Cl_O defect in melt-quenched amorphous InGaZnO₄ (quench rate: 3 K/ps), charge -1, as a chloride ion, with two electrons trapped near it, with Cl bonded to Zn at 2.30 Å, Ga at 2.31 Å by r²SCAN (remark: a learned potential made the glass) -> highest harmonic wavenumber of the defect with the host atoms frozen 286 cm-1, Bader charge on that Cl atom -0.65 e